Simulation summary

| Crystal | Symmetry | Case | Method | Remark | Result |
|---|---|---|---|---|---|
| Be2SnSiAs4 | C2 | - | hybrid DFT (HSE06) | - | calculated band gap 1.57 eV |
| YCdPSe | P3m1, no. 156 | - | r2SCAN+rVV10 | - | shear modulus 25 GPa; Young's modulus 67 GPa |
| InHf₂ZrS₆(0001) slab | P3̄1m, no. 162 | - | r2SCAN+rVV10 | - | work function 4.10 eV |
| Na₃CuNb₂Sb₂O₁₂ | P1̄, no. 2 | - | DFT (r2SCAN) | - | calculated band gap 0.20 eV |
| TlBa₂IrNb₂O₉ | R3̄m, no. 166 | - | the study of doping limits (r2SCAN, against HSE06's band edges) | - | p-type doping limit above the valence-band top 0.96 eV; n-type doping limit below the conduction-band bottom 1.83 eV |
| Nb4CrSb4 | I4/m | - | DFT (r2SCAN) | - | calculated band gap 0.00 eV |
| ordered Hf₀.₂₅Ti₀.₇₅Ir | I4/mmm, no. 139 | - | DFT (r2SCAN) | - | magnetic moment 0.00 μB/atom |
| Ga₂VO₄(AsO₄) | P3₂21, no. 154 | - | r2SCAN+rVV10 | - | volume 13.9 Å³/atom |
| B2C3N6 | R-3c | - | a calculation of effective masses (r2SCAN on HSE06's structure, without spin-orbit coupling) | - | density-of-states mass of the electrons 0.65 mₑ; density-of-states mass of the holes 4.85 mₑ; mean hole mass 1.89 mₑ; electrons' least distance to the next band, among the states near their edge 0.13 eV; electron mass in the lightest direction 0.29 mₑ; electron mass in the heaviest direction 3.56 mₑ |
| PbZr₂N₂ | P4/nmm, no. 129 | - | DFT (r2SCAN) | - | magnetic moment 0.00 μB/atom |
| LaLu(BO3)2 | P21/m | (001) surface | DFT (r2SCAN) | - | surface energy 0.78 J/m2 |
| Y₂HfN₃ | P3̄m1, no. 164 | - | r2SCAN, for its lowest face | - | surface energy 1.30 J/m²; work function 1.62 eV |
| Y5Ge4Se14 | P1 | (1-10) surface | r2SCAN+rVV10 | may be polar | surface energy 0.59 J/m2 |
| Fe₂Co₅Si | Pbam, no. 55 | - | DFT (r2SCAN) | - | largest atomic moment 2.97 μB; magnetisation 1.75 T; size of the spin polarisation at Fermi level 36 %; lead of parallel spins over the best other order 115 meV per magnetic atom |
| LaYO₂(O₂) | P2₁/m, no. 11 | - | hybrid DFT (HSE06) | - | calculated band gap 5.23 eV |
| Sc₃W₈N₁₆(0001) slab | R3̄m, no. 166 | - | DFT (r2SCAN) | - | surface energy 1.34 J/m2 |
| SiC | P4₂/mnm, no. 136 | - | G0W0@r2SCAN | - | calculated least direct gap by G0W0 with spin-orbit coupling 4.18 eV; calculated excess of the least direct gap over the band gap by G0W0 with spin-orbit coupling 0.89 eV |
| FeCo₄₇Si₂₃B | Pm, no. 6 | - | DFT (r2SCAN) | - | bulk modulus 231 GPa |
| SrCaSiO4 | P21/c | - | DFT (r2SCAN) | - | magnetic moment 0.00 μB/atom |
| ZnIn₂GeN₄ | P4̄, no. 81 | - | DFT (r2SCAN) | - | bulk modulus 159 GPa |
| BiMg₂AlMo₆O₂₄ | Pc, no. 7 | - | DFT (r2SCAN) | - | formation energy -2.18 eV/atom |
| Ba₂Y₃Si₂O₉(BO₃) | P2₁/m, no. 11 | substitutional fluorine impurity at the oxygen site (FO) | the study of a defect in HSE06 (on r2SCAN's structures) | - | dopant donor level below the conduction-band bottom, by HSE06 0.87 eV; defect's acceptor level by HSE06, above the valence-band top 4.98 eV; defect's deepest level by HSE06, from the nearer band edge 0.87 eV |
| TlInCl2 | P213 | (110) surface | r2SCAN+rVV10 | - | ionization potential 4.97 eV |
| Rb₃AgMg₄(PO₄)₄·4H₂O | P1, no. 1 | - | DFT (r2SCAN) | - | formation energy -2.14 eV/atom |
| Sn₂Ta₂O₇ | P2/c, no. 13 | substitutional nitrogen impurity at the oxygen site (NO) | the study of a defect (r2SCAN+rVV10, against HSE06's band edges, with one trapped carrier's self-interaction removed) | - | defect's formation energy in mid-gap, under the growth that favours it 1.93 eV |
| MgZn₂F₆(110) slab | P4₂/mnm, no. 136 | - | DFT (r2SCAN) | - | surface energy 0.63 J/m2 |
| SnTa₂O₆ | C2/c, no. 15 | - | DFT (r2SCAN) | - | shear modulus 71 GPa; Young's modulus 180 GPa |
| Mg₈Cd₇Zn₁₆PoTe₃₂ | Cm, no. 8 | spin polarization neglected | HSEsol | - | formation energy -0.63 eV/atom |
| TlCu₁₅Zn₈Sn₈S₃₂ | P4̄, no. 81 | - | r2SCANh | - | formation energy -0.58 eV/atom |
| K₂Zn₁₃Te₁₄ | Cmm2, no. 35 | - | r2SCAN+rVV10 | - | volume 29.1 Å³/atom |
| Co₃Au₂Al₄ | I4/mmm, no. 139 | - | DFT (r2SCAN) | - | shear modulus 64 GPa; Young's modulus 169 GPa |
| Ba4Fe2Hf2O11 | P4/mmm | - | DFT (r2SCAN) | - | magnetic moment 0.00 μB/atom |